Simulation summary

compound  space group  case  functional  hole mass m<sub>h</sub> at the G_0W_0 level (min. over directions) [m_e]  m<sub>h</sub>* (G0W0, heaviest direction) [m_e]  assured hole DOS mass m<sub>dh</sub> from single-shot GW [m_e]  N<sub>v</sub>*K* (holes, G_0W_0)  assured hole complexity factor (G0W0)
Ga<sub>2</sub>GeTe  I-42d, no. 122  start: r²SCAN, carriers: holes  G₀W₀@r2SCAN  0.29  0.39  0.29  0.9  0.9